Relaxed structures from a DFT study of Ni on Al's site at the threading edge (a-type) dislocation in AlN (P63mc)

They can include metastable forms and reference structures, such as a clean host or a free molecule. Learned potentials proposed many of the starting structures, and made any amorphous part.

The defect in the dipole's cell (Al339N340Ni, net moment 1 μB), relaxed in r2SCAN:
680
Lattice="26.4386 0 -0.0002 1.6211 26.9622 -0.0001 0 0 9.9566" pbc="T T T"
Al 25.063 16.369 0.004
Al 21.041 19.116 -0.001
Al 26.235 19.313 0.011
Al 23.915 21.84 0.01
Al 20.365 21.898 0.008
N 8.986 9.061 1.822
N 22.213 16.245 1.832
N 18.91 0.214 1.898
N 22.179 0.181 1.899
N 25.471 0.259 1.899
N 2.357 0.413 1.898
N 15.613 0.353 1.899
N 12.29 0.545 1.9
N 5.687 0.581 1.899
N 8.989 0.648 1.901
N 20.562 2.836 1.895
N 23.802 2.844 1.895
N 0.633 2.934 1.897
N 17.316 2.912 1.896
N 3.95 3.095 1.899
N 14.025 3.069 1.899
N 7.315 3.296 1.902
N 10.671 3.284 1.901
N 19.003 5.529 1.892
N 22.185 5.489 1.891
N 25.377 5.528 1.893
N 2.163 5.647 1.898
N 15.798 5.645 1.897
N 5.457 5.861 1.906
N 12.521 5.852 1.905
N 8.985 6.245 1.932
N 20.659 8.195 1.882
N 23.726 8.189 1.883
N 17.616 8.296 1.882
N 26.78 8.281 1.884
N 3.338 8.467 1.881
N 14.629 8.475 1.88
N 11.758 8.748 1.857
N 6.211 8.753 1.857
N 22.196 10.886 1.873
N 25.181 10.943 1.876
N 19.216 10.967 1.873
N 1.687 11.13 1.879
N 16.277 11.154 1.877
N 4.591 11.378 1.873
N 13.375 11.386 1.872
N 7.488 11.624 1.859
N 10.482 11.625 1.858
N 20.729 13.623 1.86
N 23.673 13.595 1.865
N 17.818 13.832 1.873
N 26.587 13.792 1.876
N 3.056 14.034 1.878
N 14.907 14.055 1.875
N 5.986 14.243 1.873
N 8.983 14.316 1.87
N 11.979 14.25 1.871
N 25.063 16.43 1.873
N 19.35 16.49 1.863
N 1.514 16.693 1.882
N 16.447 16.729 1.875
N 4.461 16.886 1.88
N 13.498 16.903 1.876
N 7.467 16.988 1.878
N 10.494 16.993 1.877
N 20.943 19.143 1.855
N 23.515 19.162 1.899
N 26.303 19.338 1.88
N 18.097 19.385 1.867
N 2.83 19.513 1.882
N 15.115 19.546 1.878
N 5.886 19.629 1.884
N 12.062 19.647 1.882
N 8.976 19.676 1.883
N 23.914 21.844 1.905
N 20.375 21.87 1.91
N 27.299 22.035 1.902
N 17.023 22.097 1.896
N 4.14 22.201 1.895
N 13.777 22.249 1.892
N 7.367 22.3 1.892
N 10.57 22.318 1.891
N 22.155 24.479 1.903
N 25.482 24.539 1.904
N 18.83 24.601 1.901
N 2.384 24.707 1.899
N 15.506 24.798 1.897
N 5.694 24.866 1.897
N 12.226 24.93 1.896
N 8.968 24.952 1.896
Al 22.22 17.973 2.443
Al 22.199 20.674 2.375
Al 18.621 21.131 2.447
Al 18.926 2.02 2.474
Al 22.181 1.986 2.475
Al 25.452 2.059 2.476
Al 2.32 2.208 2.476
Al 15.644 2.158 2.474
Al 5.66 2.386 2.476
Al 12.319 2.355 2.475
Al 8.991 2.465 2.475
Al 20.584 4.634 2.476
Al 23.788 4.641 2.477
Al 0.574 4.728 2.478
Al 17.376 4.71 2.477
Al 3.848 4.885 2.481
Al 14.124 4.865 2.479
Al 7.212 5.091 2.499
Al 10.777 5.078 2.501
Al 19.104 7.325 2.479
Al 22.19 7.284 2.479
Al 25.282 7.323 2.48
Al 1.911 7.439 2.483
Al 16.052 7.44 2.481
Al 4.906 7.627 2.485
Al 13.066 7.623 2.483
Al 7.728 7.933 2.492
Al 10.239 7.926 2.49
Al 20.684 9.985 2.477
Al 23.704 9.978 2.478
Al 17.691 10.091 2.477
Al 26.709 10.074 2.48
Al 3.223 10.265 2.479
Al 14.746 10.277 2.476
Al 6.122 10.529 2.475
Al 11.848 10.527 2.473
Al 8.985 10.761 2.472
Al 22.194 12.662 2.474
Al 25.18 12.723 2.478
Al 19.219 12.752 2.473
Al 1.674 12.925 2.478
Al 16.295 12.954 2.474
Al 4.584 13.166 2.477
Al 13.384 13.177 2.474
Al 7.502 13.376 2.478
Al 10.467 13.378 2.477
Al 20.719 15.387 2.465
Al 23.681 15.353 2.476
Al 17.829 15.627 2.471
Al 26.584 15.578 2.482
Al 3.046 15.827 2.479
Al 14.92 15.851 2.474
Al 5.99 16.018 2.479
Al 11.974 16.027 2.476
Al 8.982 16.088 2.478
Al 24.97 18.212 2.462
Al 19.448 18.28 2.457
Al 1.404 18.486 2.482
Al 16.555 18.527 2.47
Al 4.391 18.672 2.478
Al 13.561 18.69 2.473
Al 7.443 18.77 2.476
Al 10.512 18.775 2.475
Al 25.693 21.066 2.454
Al 2.558 21.285 2.47
Al 15.35 21.324 2.466
Al 5.782 21.412 2.473
Al 12.153 21.432 2.471
Al 8.972 21.461 2.473
Al 23.828 23.64 2.465
Al 20.471 23.665 2.461
Al 27.193 23.823 2.472
Al 17.123 23.887 2.468
Al 4.075 23.988 2.474
Al 13.836 24.041 2.471
Al 7.348 24.09 2.474
Al 10.59 24.11 2.473
Al 22.159 26.297 2.471
Al 25.458 26.346 2.473
Al 18.859 26.409 2.471
Al 2.346 26.501 2.475
Al 15.538 26.599 2.472
Al 5.673 26.662 2.474
Al 12.242 26.733 2.473
Al 8.969 26.754 2.474
N 7.697 7.841 4.344
N 10.271 7.836 4.344
N 8.985 10.731 4.33
N 23.691 15.326 4.346
N 20.702 15.352 4.34
N 22.204 17.908 4.302
N 19.433 18.244 4.338
N 24.98 18.175 4.341
N 18.925 2.041 4.386
N 22.183 2.007 4.385
N 25.454 2.083 4.385
N 2.322 2.237 4.387
N 15.641 2.182 4.387
N 5.664 2.414 4.391
N 12.313 2.381 4.391
N 8.99 2.489 4.392
N 20.586 4.646 4.38
N 0.571 4.746 4.382
N 17.379 4.723 4.382
N 23.788 4.655 4.38
N 3.843 4.906 4.387
N 14.127 4.883 4.387
N 7.227 5.123 4.395
N 10.759 5.112 4.394
N 19.109 7.322 4.371
N 22.191 7.285 4.372
N 25.278 7.323 4.372
N 1.896 7.431 4.371
N 16.067 7.428 4.37
N 4.875 7.602 4.364
N 13.097 7.596 4.364
N 20.681 9.974 4.365
N 23.706 9.969 4.366
N 17.684 10.074 4.365
N 26.714 10.06 4.367
N 3.228 10.245 4.367
N 14.741 10.254 4.366
N 6.126 10.5 4.356
N 11.844 10.498 4.356
N 22.193 12.647 4.357
N 19.204 12.728 4.358
N 25.192 12.705 4.362
N 1.688 12.905 4.367
N 16.28 12.93 4.364
N 4.597 13.145 4.365
N 13.37 13.154 4.363
N 7.509 13.356 4.354
N 10.459 13.357 4.354
N 17.815 15.601 4.359
N 26.595 15.556 4.365
N 3.055 15.809 4.369
N 14.909 15.83 4.365
N 5.997 16.005 4.366
N 11.966 16.012 4.364
N 8.982 16.077 4.363
N 1.398 18.472 4.375
N 16.555 18.509 4.366
N 4.388 18.666 4.375
N 13.561 18.683 4.371
N 7.442 18.768 4.373
N 10.511 18.773 4.372
N 22.178 20.73 4.417
N 18.626 21.133 4.391
N 25.682 21.074 4.402
N 2.548 21.297 4.391
N 15.358 21.332 4.384
N 5.778 21.424 4.383
N 12.156 21.441 4.38
N 8.972 21.472 4.38
N 20.472 23.699 4.389
N 23.829 23.659 4.393
N 27.194 23.849 4.39
N 17.121 23.911 4.386
N 4.076 24.014 4.387
N 7.35 24.112 4.385
N 10.591 24.128 4.383
N 13.835 24.061 4.384
N 22.159 26.319 4.39
N 18.855 26.434 4.388
N 25.46 26.371 4.389
N 2.349 26.532 4.388
N 15.533 26.626 4.388
N 5.676 26.691 4.388
N 8.971 26.779 4.387
N 12.239 26.757 4.387
Al 5.444 5.869 4.94
Al 12.534 5.858 4.94
Al 8.983 6.301 4.862
Al 8.986 9.001 4.942
Al 18.907 0.237 4.962
Al 22.18 0.205 4.963
Al 25.474 0.287 4.964
Al 2.36 0.444 4.964
Al 15.609 0.379 4.962
Al 5.689 0.606 4.962
Al 12.287 0.569 4.96
Al 8.988 0.669 4.96
Al 17.316 2.932 4.961
Al 20.563 2.854 4.963
Al 23.803 2.865 4.963
Al 0.634 2.96 4.962
Al 3.949 3.122 4.96
Al 14.025 3.092 4.959
Al 7.315 3.323 4.954
Al 10.67 3.31 4.953
Al 19.007 5.537 4.961
Al 22.186 5.499 4.962
Al 25.373 5.54 4.961
Al 2.152 5.659 4.957
Al 15.808 5.652 4.956
Al 20.66 8.192 4.964
Al 23.725 8.187 4.965
Al 17.618 8.286 4.964
Al 26.777 8.275 4.966
Al 3.332 8.452 4.966
Al 14.635 8.457 4.964
Al 6.216 8.717 4.957
Al 11.754 8.711 4.956
Al 22.194 10.875 4.966
Al 25.188 10.93 4.967
Al 19.208 10.951 4.965
Al 1.697 11.112 4.967
Al 16.267 11.134 4.964
Al 4.604 11.355 4.965
Al 13.363 11.361 4.963
Al 7.499 11.595 4.962
Al 10.47 11.595 4.961
Al 20.717 13.599 4.963
Al 23.679 13.576 4.966
Al 17.803 13.809 4.961
Al 26.6 13.771 4.968
Al 3.072 14.012 4.967
Al 14.892 14.032 4.963
Al 6 14.223 4.967
Al 11.966 14.23 4.965
Al 8.984 14.301 4.964
Al 22.202 16.208 4.953
Al 25.065 16.408 4.962
Al 19.343 16.463 4.956
Al 1.521 16.673 4.971
Al 16.44 16.708 4.963
Al 4.468 16.872 4.971
Al 13.492 16.888 4.967
Al 7.469 16.978 4.968
Al 10.492 16.983 4.967
Al 23.475 19.027 4.959
Al 20.961 19.068 4.951
Al 26.268 19.311 4.978
Al 18.119 19.36 4.971
Al 2.818 19.506 4.977
Al 15.124 19.537 4.969
Al 5.882 19.63 4.971
Al 12.066 19.645 4.968
Al 8.976 19.677 4.968
Al 20.355 21.908 4.98
Al 23.916 21.862 4.994
Al 17.027 22.115 4.965
Al 27.295 22.059 4.972
Al 4.138 22.22 4.969
Al 7.367 22.315 4.967
Al 10.572 22.33 4.965
Al 13.78 22.263 4.965
Al 22.155 24.502 4.965
Al 18.826 24.626 4.963
Al 25.484 24.564 4.967
Al 2.386 24.736 4.967
Al 15.504 24.82 4.963
Al 5.697 24.891 4.965
Al 12.225 24.949 4.963
Al 8.97 24.973 4.964
N 11.758 8.748 6.835
N 6.211 8.753 6.835
N 8.986 9.061 6.8
N 13.374 11.386 6.85
N 7.488 11.624 6.837
N 10.482 11.625 6.836
N 20.727 13.622 6.842
N 23.673 13.597 6.841
N 8.983 14.316 6.848
N 11.979 14.25 6.849
N 22.207 16.241 6.811
N 25.061 16.436 6.841
N 19.348 16.492 6.841
N 20.924 19.147 6.807
N 23.507 19.131 6.808
N 18.91 0.213 6.877
N 22.179 0.181 6.877
N 25.471 0.258 6.878
N 2.357 0.413 6.877
N 15.613 0.353 6.877
N 12.29 0.545 6.878
N 5.686 0.581 6.878
N 8.989 0.648 6.879
N 20.562 2.836 6.873
N 23.802 2.844 6.873
N 0.633 2.934 6.875
N 17.316 2.912 6.874
N 3.95 3.095 6.877
N 14.026 3.069 6.877
N 7.315 3.296 6.88
N 10.671 3.284 6.88
N 19.003 5.529 6.87
N 22.185 5.489 6.869
N 25.377 5.528 6.871
N 2.163 5.647 6.876
N 15.798 5.645 6.875
N 5.457 5.861 6.884
N 12.521 5.852 6.884
N 8.985 6.245 6.91
N 20.659 8.195 6.86
N 23.726 8.189 6.861
N 17.616 8.295 6.861
N 26.78 8.281 6.862
N 3.338 8.467 6.859
N 14.629 8.475 6.858
N 22.196 10.887 6.851
N 25.181 10.944 6.853
N 19.216 10.967 6.853
N 1.687 11.131 6.857
N 16.277 11.154 6.855
N 4.591 11.378 6.852
N 17.818 13.832 6.851
N 26.586 13.793 6.854
N 3.056 14.034 6.857
N 14.907 14.054 6.853
N 5.986 14.243 6.851
N 1.514 16.693 6.859
N 16.446 16.729 6.853
N 4.461 16.886 6.858
N 13.498 16.903 6.855
N 7.466 16.988 6.856
N 10.494 16.993 6.855
N 26.296 19.335 6.861
N 18.091 19.384 6.854
N 2.829 19.513 6.865
N 15.112 19.546 6.859
N 5.885 19.629 6.863
N 12.062 19.647 6.861
N 8.975 19.676 6.862
N 23.907 21.837 6.893
N 20.381 21.87 6.87
N 27.298 22.034 6.88
N 17.022 22.098 6.871
N 4.14 22.201 6.873
N 13.776 22.249 6.87
N 7.367 22.3 6.87
N 10.57 22.318 6.869
N 22.156 24.478 6.882
N 25.481 24.537 6.883
N 18.831 24.598 6.878
N 2.383 24.706 6.878
N 15.506 24.798 6.875
N 5.694 24.866 6.875
N 12.225 24.93 6.874
N 8.968 24.952 6.874
Al 20.717 15.388 7.444
Al 23.681 15.356 7.448
Al 17.829 15.627 7.449
Al 22.218 17.984 7.382
Al 24.952 18.214 7.436
Al 19.448 18.281 7.441
Al 22.12 20.693 7.351
Al 18.613 21.13 7.43
Al 25.691 21.066 7.428
Al 2.557 21.286 7.448
Al 15.349 21.325 7.445
Al 12.152 21.432 7.45
Al 23.827 23.636 7.448
Al 20.472 23.668 7.444
Al 17.122 23.888 7.448
Al 13.835 24.041 7.45
Al 18.926 2.02 7.453
Al 22.181 1.986 7.453
Al 25.451 2.058 7.454
Al 2.32 2.208 7.455
Al 15.644 2.157 7.453
Al 5.66 2.386 7.455
Al 12.319 2.355 7.454
Al 8.991 2.465 7.454
Al 20.584 4.634 7.455
Al 23.788 4.641 7.455
Al 0.574 4.728 7.457
Al 17.376 4.71 7.455
Al 3.848 4.885 7.459
Al 14.124 4.864 7.458
Al 7.212 5.091 7.477
Al 10.777 5.078 7.479
Al 19.104 7.325 7.458
Al 22.19 7.284 7.457
Al 25.282 7.323 7.459
Al 1.911 7.439 7.461
Al 16.052 7.44 7.46
Al 4.906 7.627 7.463
Al 13.066 7.623 7.462
Al 7.728 7.933 7.47
Al 10.239 7.926 7.469
Al 20.684 9.985 7.455
Al 23.704 9.978 7.456
Al 17.69 10.091 7.456
Al 26.708 10.074 7.458
Al 3.222 10.265 7.457
Al 14.746 10.277 7.455
Al 6.122 10.529 7.453
Al 11.847 10.527 7.451
Al 8.985 10.761 7.451
Al 22.194 12.663 7.451
Al 25.179 12.724 7.455
Al 19.218 12.751 7.452
Al 1.673 12.926 7.456
Al 16.295 12.954 7.452
Al 4.584 13.167 7.455
Al 13.384 13.177 7.452
Al 7.502 13.376 7.456
Al 10.466 13.378 7.455
Al 26.579 15.58 7.454
Al 3.045 15.827 7.457
Al 14.92 15.85 7.452
Al 5.989 16.018 7.457
Al 11.974 16.027 7.455
Al 8.982 16.088 7.456
Al 1.397 18.485 7.457
Al 16.552 18.525 7.452
Al 4.389 18.671 7.457
Al 13.56 18.69 7.453
Al 7.442 18.769 7.455
Al 10.511 18.775 7.454
Al 5.782 21.412 7.451
Al 8.972 21.461 7.451
Al 27.193 23.821 7.451
Al 4.075 23.988 7.452
Al 7.348 24.09 7.452
Al 10.59 24.11 7.451
Al 22.159 26.296 7.45
Al 25.457 26.345 7.452
Al 18.859 26.408 7.45
Al 2.346 26.501 7.453
Al 15.538 26.599 7.451
Al 5.672 26.662 7.452
Al 12.242 26.733 7.451
Al 8.969 26.754 7.452
N 22.278 17.941 9.248
N 19.109 7.322 9.349
N 22.19 7.284 9.35
N 1.897 7.431 9.349
N 16.067 7.429 9.348
N 4.875 7.602 9.343
N 13.097 7.596 9.343
N 7.697 7.841 9.322
N 10.271 7.836 9.322
N 20.681 9.975 9.343
N 23.706 9.968 9.344
N 17.686 10.077 9.344
N 26.715 10.059 9.345
N 3.228 10.245 9.345
N 14.742 10.255 9.344
N 6.126 10.5 9.334
N 11.844 10.498 9.334
N 8.985 10.731 9.309
N 22.192 12.645 9.335
N 19.211 12.737 9.337
N 25.193 12.7 9.339
N 1.69 12.902 9.345
N 16.284 12.933 9.343
N 4.598 13.146 9.343
N 13.372 13.155 9.341
N 7.509 13.357 9.332
N 10.459 13.358 9.332
N 23.695 15.31 9.322
N 20.727 15.377 9.321
N 26.595 15.548 9.341
N 17.829 15.608 9.337
N 3.053 15.81 9.348
N 14.916 15.831 9.344
N 5.995 16.006 9.344
N 11.969 16.013 9.342
N 8.982 16.077 9.342
N 24.956 18.118 9.336
N 19.504 18.254 9.325
N 16.579 18.508 9.346
N 13.569 18.682 9.35
N 18.925 2.04 9.364
N 22.183 2.006 9.364
N 25.453 2.082 9.364
N 2.322 2.237 9.365
N 15.641 2.182 9.365
N 5.664 2.414 9.37
N 12.313 2.381 9.37
N 8.99 2.489 9.37
N 20.586 4.646 9.358
N 0.571 4.745 9.361
N 17.379 4.723 9.36
N 23.787 4.655 9.359
N 3.843 4.906 9.365
N 14.128 4.883 9.365
N 7.226 5.123 9.373
N 10.759 5.112 9.372
N 25.278 7.322 9.35
N 1.365 18.467 9.351
N 4.377 18.665 9.354
N 7.439 18.768 9.352
N 10.513 18.773 9.35
N 22.009 20.793 9.389
N 18.617 21.14 9.367
N 25.681 21.069 9.375
N 2.545 21.295 9.368
N 15.357 21.332 9.362
N 5.777 21.423 9.362
N 12.156 21.44 9.359
N 8.972 21.472 9.359
N 23.825 23.648 9.373
N 20.465 23.701 9.368
N 27.192 23.845 9.368
N 17.119 23.912 9.365
N 4.075 24.012 9.366
N 7.349 24.111 9.363
N 10.591 24.128 9.362
N 13.834 24.06 9.363
N 22.16 26.316 9.369
N 18.854 26.435 9.367
N 25.459 26.367 9.368
N 2.348 26.53 9.366
N 15.532 26.626 9.366
N 5.676 26.691 9.366
N 8.971 26.778 9.366
N 12.239 26.757 9.366
Al 8.983 6.301 9.84
Al 18.907 0.236 9.94
Al 22.18 0.203 9.942
Al 25.473 0.286 9.942
Al 2.36 0.444 9.942
Al 15.608 0.379 9.94
Al 5.689 0.606 9.94
Al 12.287 0.569 9.939
Al 8.988 0.669 9.938
Al 17.316 2.931 9.939
Al 20.563 2.854 9.941
Al 23.803 2.864 9.941
Al 0.633 2.959 9.94
Al 3.949 3.121 9.938
Al 14.025 3.092 9.937
Al 7.315 3.322 9.932
Al 10.67 3.31 9.931
Al 19.007 5.537 9.939
Al 22.186 5.499 9.94
Al 25.373 5.54 9.939
Al 2.152 5.658 9.936
Al 15.809 5.653 9.935
Al 5.444 5.869 9.918
Al 12.534 5.858 9.918
Al 20.659 8.192 9.942
Al 23.725 8.187 9.943
Al 17.619 8.288 9.942
Al 26.777 8.274 9.944
Al 3.332 8.451 9.944
Al 14.636 8.458 9.942
Al 6.216 8.717 9.935
Al 11.754 8.712 9.934
Al 8.986 9.001 9.921
Al 22.194 10.874 9.944
Al 25.188 10.927 9.946
Al 19.21 10.956 9.942
Al 1.698 11.11 9.945
Al 16.268 11.135 9.942
Al 4.604 11.355 9.943
Al 13.363 11.362 9.941
Al 7.499 11.595 9.94
Al 10.471 11.595 9.94
Al 20.725 13.611 9.939
Al 23.679 13.566 9.946
Al 17.807 13.814 9.94
Al 26.603 13.763 9.945
Al 3.072 14.012 9.945
Al 14.894 14.033 9.942
Al 6 14.223 9.945
Al 11.967 14.23 9.943
Al 8.984 14.301 9.942
Al 22.237 16.225 9.936
Al 19.359 16.473 9.938
Al 16.449 16.708 9.943
Al 4.466 16.871 9.95
Al 13.496 16.887 9.945
Al 7.469 16.978 9.947
Al 10.493 16.983 9.945
Ni 23.527 19.143 9.909
Al 18.152 19.362 9.943
Al 15.137 19.536 9.946
Al 5.877 19.628 9.949
Al 12.07 19.644 9.946
Al 8.975 19.677 9.946
Al 17.028 22.113 9.944
Al 4.136 22.218 9.947
Al 7.366 22.314 9.945
Al 10.572 22.33 9.943
Al 13.781 22.261 9.943
Al 22.151 24.496 9.943
Al 18.826 24.624 9.942
Al 25.481 24.56 9.945
Al 2.385 24.735 9.945
Al 15.504 24.82 9.941
Al 5.696 24.89 9.944
Al 12.225 24.949 9.941
Al 8.969 24.972 9.942
Al 1.514 16.669 9.951
Al 2.802 19.503 9.952
Al 27.297 22.056 9.953
